crystal	symmetry	case	theory	mean outward relaxation of the nearest neighbours around the defect [angstrom]	maximum host-atom displacement [angstrom]
tetragonal BaHfFe<sub>2</sub>Si<sub>2</sub>	P4mm	neutral missing Hf atom, 24-atom host supercell	DFT-PBE	-0.019	0.089
orthorhombic ordered Mg<sub>0.25</sub>Zn<sub>0.75</sub>O	Pmm2	neutral Zn on the Mg site, 32-atom host supercell	DFT-r2SCAN	0.016	0.018
InGa2AlO6	R3	neutral O vacancy (site 1 of 2), 40-atom cell	DFT-PBEsol	-0.076	0.478
tetragonal ordered Ga<sub>0.75</sub>Al<sub>0.25</sub>P	P-4m2	neutral P on the Ga site (site 2 of 2), 32-atom host supercell	DFT-PBE	0.010	0.037